Calculated properties

We ran DFT-PBEsol on GaInFeSe4 (I-4) and found that its net spin moment is 0.6 Bohr magnetons per atom. We ran DFT-PBEsol on Fe3Ni4Pd (Cmmm) and found that its net spin moment is 1.4 Bohr magnetons per atom. We ran AM05 on a VMo2O6(001) slab (P4_2/mnm) (16.6 Å film) (remark: doubtful: the cell's symmetry or starting geometry may have kept it from a lower structure) and found that its net spin moment is 0.1 Bohr magnetons per atom. We ran DFT (r2SCAN) on a PuSrO4(11-20) slab (R-3m) (5.8 Å film) and found that its net spin moment is 0.3 Bohr magnetons per atom. When the (001) surface of UAsS (P4/nmm) (7.9 Å film) is calculated with TM, the net spin moment is 0.8 Bohr magnetons per atom. We ran hybrid DFT (HSE06) on a RhCa2F8(001) slab (C2/m) (4.2 Å film) and found that its net spin moment is 0.1 Bohr magnetons per atom. When a thin (110)-oriented layer of ZnCuTi4 (about 10 Å thick, with Au for the outermost Cu) is calculated with DFT (r2SCAN), the net spin moment is 0.3 Bohr magnetons per atom. When a NiCo3Fe3(11-20) slab (R3m) (4.9 Å film) is calculated with DFT (r2SCAN), the net spin moment is 2.2 Bohr magnetons per atom. We ran DFT (r2SCAN) on Ni6Pt (R-3m) and found that its net spin moment is 0.7 Bohr magnetons per atom. We ran hybrid DFT (HSE06) on a (10-10) film of Nb2IrAl3 (about 9 Å thick (on the ordered crystal's own axes), with Co for the outermost Al) and found that its net spin moment is 0.2 Bohr magnetons per atom. We ran DD-PBE0 on V2ZnMgO6 (Amm2) and found that its net spin moment is 0.2 Bohr magnetons per atom. When FeCoAu4 (Pm) is calculated with DFT-PBEsol, the net spin moment is 0.8 Bohr magnetons per atom. When the (010) surface plane of iron(II) tantalate (FeTa2O6) (C2/m) (5.6 Å film) is calculated with DFT-PBEsol, the net spin moment is 0.4 Bohr magnetons per atom. When the (110) surface of BaCuMnSe3 (Cmcm) (3.8 Å film) is calculated with optB88-vdW, the net spin moment is 0.7 Bohr magnetons per atom. We ran MS0 on a GaIrFeHf(110) slab (F-43m) (4.3 Å film) and found that its net spin moment is 0.5 Bohr magnetons per atom. We ran DFT (r2SCAN) on Sn2CeMg (I-42m) and found that its net spin moment is 0.2 Bohr magnetons per atom.